1. GdPSe₃S (P-1, #2): r²SCAN+rVV10 average QTAIM atomic volume of Gd 17.4 Å3, average QTAIM atomic volume of P 13.5 Å3, average QTAIM atomic volume of Se 32.4 Å3, average QTAIM atomic volume of S 28.3 Å3
2. Ni₄ZrSi₂ (P4₂/mnm, #136): r2SCAN average QTAIM atomic volume of Zr 13.3 Å3, average QTAIM atomic volume of Ni 12.0 Å3, average QTAIM atomic volume of Si 13.1 Å3